Within r2SCAN meta-GGA, In₃NP₂ [#21] is found to have a crystal density of 5.307 g/cc, a mean nearest-neighbour distance of 2.332 Å, a lattice parameter along the a axis of 5.613 Å, a unit-cell edge length b of 16.72 Å, a c-axis length of 5.606 Å and a d_avg (In site to first-shell neighbours) of 2.234 Å.
Within r2SCAN meta-GGA, Zr₃As [#223] is found to have a crystal density of 7.134 g/cc, a mean nearest-neighbour distance of 2.808 Å, a lattice parameter along the a axis of 5.454 Å and an average nearest-neighbor distance at the 14-coordinate Zr site of 3.169 Å.